Calculated properties

Q: What does PBEsol give for Si: the Si(001) surface with 1 C, 2 Cl and 1 Si added, structure 527c52?
A: The energy from the start is -0.89 eV.